Computed values

Q: What does r2SCAN give for the (010) surface of LiLa2IrO6 (P21/c) (ending in O over O, from the bulk band edges)?
A: The ionization potential is 5.06 eV.

Task: estimate the r2SCAN result for a half-Heusler HfPdSn(100) slab (terminated by HfSn over Pd and, on the other side, terminated by Pd over HfSn).
Answer: mean surface energy 1.83 J/m² and mean tensile surface stress averaged over directions 2.1 N/m

Task: estimate the r2SCAN result for a self-trapped electron in CuMg2GaS4 (I-42m) (remark: no self-trapped carrier was found).
Answer: trapping energy 0.00 eV

Task: estimate the r2SCAN+rVV10 result for HfTiS4 (C2/m).
Answer: layer thickness between outermost nuclei 2.88 Å, layer strain when freed 0.0 %, layer spacing in the crystal 5.81 Å and shortest contact between layers 3.54 Å

Q: What does r2SCAN give for a Cu4 S4 Ti1(001) slab (No. 121) (terminated by Cu over 2 S, from the bulk band edges)?
A: The ionization potential is 6.18 eV.

Q: What does r2SCAN with HSE06 band edges give for a Li dopant on a Zn site in Mg2 S4 Se1 Zn3 (No. 119) (site 4e at 0 0 0.41)?
A: The transition level above valence band (0/-1) is 0.59 eV and the transition level below conduction band (0/-1) is 2.94 eV.

Q: What does r2SCAN+rVV10 give for Te2 Ti1 (No. 186)?
A: The layer strain when freed is -0.2 %, the layer spacing in the crystal is 6.78 Å and the shortest contact between layers is 4.01 Å.

Q: What does HSE06 give for a Si dopant on a Ga site in ordered Ga0.25Al0.75N (No. 215)?
A: The transition level above valence band (+1/0) is 4.53 eV and the transition level below conduction band (+1/0) is 0.10 eV.

Q: What does r2SCAN+rVV10 give for Cl2 O1 Pu1 (No. 71)?
A: The layer electron affinity is 5.89 eV, the layer net moment is 4 μB per formula unit, the layer thickness between outermost nuclei is 3.51 Å, the layer spacing in the crystal is 5.38 Å and the shortest contact between layers is 3.56 Å.

Task: estimate the r2SCAN+rVV10 with HSE06 band edges result for a Zr dopant on a Nd site in K1 Nd1 S2 (No. 166) (in the growth that favours it most) (remark: further charges may be stable).
Answer: formation energy with Fermi level at valence band top (charge +1) -2.20 eV, formation energy with Fermi level at valence band top (charge 0) 0.33 eV and formation energy with Fermi level at valence band top (charge -1) 3.68 eV

Task: estimate the r2SCAN+rVV10 with HSE06 band edges result for S on Br's site in PrOBr (P4/nmm).
Answer: emission width at 300 K (electron capture at charge 0) 0.52 eV

Task: estimate the HSE06 result for a Ge dopant on a Si site next to a N vacancy in beta-Si3N4.
Answer: metastable transition level above valence band (+3/+2) 0.57 eV and metastable transition level below conduction band (+3/+2) 5.21 eV

Task: estimate the r2SCAN result for a Ge2 La1 Pd1(010) slab (No. 63) (terminated by Pd over 2 Ge and, on the other side, terminated by La over Ge).
Answer: mean surface energy 1.43 J/m² and mean tensile surface stress averaged over directions 1.5 N/m

Task: estimate the r2SCAN+rVV10 with HSE06 band edges result for a N dopant on a Se site in orthorhombic SiSe2 (in the growth that favours it most) (remark: further charges may be stable).
Answer: formation energy with Fermi level at valence band top (charge +1) 2.70 eV, formation energy with Fermi level at valence band top (charge 0) 2.58 eV and formation energy with Fermi level at valence band top (charge -1) 3.63 eV

Q: What does r2SCAN give for a Ca dopant on a Hf site next to a Ta dopant on a Hf site in m-HfO2?
A: The binding energy (positive if they attract) (Ca_Hf(-2) + Ta_Hf(+1) → Ca_Hf–Ta_Hf(-1)) is 0.59 eV, the binding energy (positive if they attract) (Ca_Hf(-2) + Ta_Hf(0) → Ca_Hf–Ta_Hf(-2)) is 0.17 eV and the binding energy (positive if they attract) (Ca_Hf(-2) + Ta_Hf(-1) → Ca_Hf–Ta_Hf(-3)) is -0.27 eV.

Q: What does r2SCAN with HSE06 band edges give for a Mo dopant on a vanadium site in scheelite-type YVO4?
A: The unpaired electrons (charge +1) is 0.00 and the unpaired electrons (charge 0) is 1.

Q: What does r2SCAN give for the (010) surface of NaPr2IrO6 (P21/c) (ending in O over O and Pr, from the bulk band edges) (remark: 4f levels left out)?
A: The electron affinity is 4.08 eV.

Q: What does r2SCAN give for an Al dopant on a Zr site next to a Ga dopant on a Zr site in monoclinic ZrO2?
A: The transition level above valence band (0/-2) is 0.85 eV.

Q: What does HSE06 give for a C dopant on a N site next to a B vacancy in h-BN (No. 194) (remark: C_N–v_B(0) can rearrange into a lower defect; C_N–v_B can rearrange into a lower defect; v_B can rearrange into a lower defect)?
A: The binding energy (positive if they attract) (between neutral defects) is 2.38 eV.

Q: What does r2SCAN+rVV10 with HSE06 band edges give for a Cl dopant on a Se site in beta-GaSe (in the growth that favours it most)?
A: The formation energy with Fermi level at valence band top (charge +1) is 0.27 eV, the formation energy with Fermi level at valence band top (charge 0) is 1.56 eV and the formation energy with Fermi level at valence band top (charge -1) is 2.64 eV.

Task: estimate the r2SCAN result for yttrium dissolved at low concentration in Ga2 Rh2 Sr1 (No. 70) (remark: it replaces Sr; with a chemical potential of -0.93 eV for the replaced atom).
Answer: heat of solution from its element -0.83 eV

Q: What does r2SCAN+rVV10 give for the (001) surface of BaCu2Te2 (Pnma) (ending in CuTe over Cu)?
A: The surface energy is 0.64 J/m2.

Q: What does r2SCAN give for a small electron polaron in clinopyroxene MgGeO3 (remark: no self-trapped carrier was found)?
A: The trapping energy is 0.00 eV.

Q: What does r2SCAN+U give for the (10-11) surface of Ba3NiNb2O9 (P-3m1) (ending in half a plane of NiO2 over BaO, from the bulk band edges)?
A: The ionization potential is 5.58 eV.

Q: What does r2SCAN give for a Nb1 Sc2(100) slab (No. 12) (terminated by ScNb over Sc)?
A: The work function is 3.89 eV.

Task: estimate the r2SCAN+U result for a Ba6 Mn5 O16(001) slab (No. 64) (terminated by a half layer of O over Mn).
Answer: filled surface states above valence top 0.58 eV, empty surface states below conduction bottom 0.29 eV and tensile surface stress averaged over directions 0.1 N/m

Task: estimate the r2SCAN result for a Ta1 W1(111) slab (No. 227) (terminated by Ta over W).
Answer: work function 3.77 eV

Q: What does HSE06 give for a K dopant on a Ba site in Ruddlesden-Popper Ba2SnO4 (remark: further charges may be stable)?
A: The transition level above valence band (+1/0) is 0.48 eV, the transition level below conduction band (+1/0) is 3.89 eV, the transition level above valence band (0/-1) is 0.59 eV and the transition level below conduction band (0/-1) is 3.78 eV.

Q: What does r2SCAN with HSE06 band edges give for an O self-interstitial in Bi2 Mg1 O4 (No. 12)?
A: The transition level above valence band (+4/+3) is 0.46 eV, the transition level below conduction band (+4/+3) is 2.76 eV, the transition level above valence band (+3/+2) is 0.51 eV, the transition level below conduction band (+3/+2) is 2.72 eV, the transition level above valence band (+2/0) is 1.02 eV and the transition level below conduction band (+2/0) is 2.21 eV.

Q: What does r2SCAN+U+rVV10 give for an Ag1 Co1 F6(12-1) slab (No. 2) (terminated by 0.5 F (out of AgCoF2) over 0.5 F (out of 2 F), 0.5 F (out of 2 F), a half layer of AgCoF2, 1.5 F (out of 2 F), 1.5 F (out of 2 F), AgCoF1.5 (out of AgCoF2) and 2 F)?
A: The surface energy is 0.47 J/m2.

Q: What does r2SCAN+rVV10 give for a Bi4 Ca1 In3(100) slab (No. 12) (terminated by a half layer of Bi over CaIn3)?
A: The tensile surface stress averaged over directions is 0.9 N/m.

Task: estimate the r2SCAN result for a Ca1 N1 Sn1 Sr1(150) slab (No. 63) (terminated by Sn over SrCa).
Answer: surface energy 0.61 J/m2